DFT results

At the DFT (LDA) level, Si on the Ga site (next to 4 Sb) in InGa3P2Sb2 (P-4m2) (1/12 substitution) shows a computed energy separation between the highest filled and lowest empty states of 0.000 eV. At the DFT-HSE06 level, a (11-20)-oriented MgCdZnSe3 surface (P3m1) (film thickness 4.2 Å) shows an average nearest-neighbor distance of 2.453 Å, a slab thickness between the outermost nuclei of 2.672 Å and a minimum interatomic distance of 2.381 Å.